HSE06 ΔSCF on r2SCAN+rVV10 geometries predicts that a surface Zr atom (bonded to 5 O, and to Cl of the adsorbate; 0.8 Å below the adsorbate-free surface's top heavy atom) beside the adsorbed product of the step TiCl3* → TiCl2* + Cl* (earlier: TiCl4 dissociates at its bond to Cl) on bare monoclinic ZrO2(-111) (coverage 0.75 per nm²) (remark: its lab check passed, but had no case like this; its calibration, in a metal, may not carry over; the product may have lower forms; less sure for a transition metal in a compound) has an E_B(Zr 3d5/2) (adsorbate-free surface E_vac = 0, calibrated to one experimental line) of 186.81 eV.